DFT results

compound  case  functional  normal stress at 0% strain [GPa]  normal stress at 3% strain [GPa]  normal stress at 6% strain [GPa]  normal stress at 9% strain [GPa]  normal stress at 12% strain [GPa]  normal stress at 15% strain [GPa]
fcc Cu Σ5(310)[001] STGB (Al on a host site at the boundary)  one Al per 0.20 nm² of grain boundary, 0 K tensile test along the boundary normal without Poisson contraction, 40-site bicrystal, smallest width 3.6 Å, boundary separation 12 Å, strain referenced to the pristine bicrystal length, tensile positive  r²SCAN  -0.7  4.4  9.0  12.9  15.1  16.9